| Compound | System | Method | Lowest Hirshfeld spin population on one dimethylamido ligand | Highest Hirshfeld spin population on one dimethylamido ligand |
|---|---|---|---|---|
| gaseous SiI(NMe2)2 | name: bis(dimethylamido)iodosilicon | ωB97X-D3(BJ) | 0.09 | 0.14 |
| gaseous GeH(NMe2)2 | name: bis(dimethylamido)hydridogermanium | ωB97X-D3(BJ) | 0.14 | 0.21 |
| gaseous SnCl(NMe2)2 | name: chlorobis(dimethylamido)tin | ωB97X-D3(BJ) | 0.21 | 0.31 |
| gaseous Hf(MeCp)(NMe2)3⁺ | doublet, cation of: tris(dimethylamido)(methylcyclopentadienyl)hafnium | ωB97X-D3(BJ) | 0.01 | 0.90 |
| gaseous SiCl(NMe2)3⁺ | doublet, cation of: chlorotris(dimethylamino)silane | ωB97X-D3(BJ) | 0.00 | 0.51 |
| gaseous Zr(NH2)2(NMe2)2⁺ | doublet, cation of: diamidobis(dimethylamido)zirconium | ωB97X-D3(BJ) | 0.08 | 0.92 |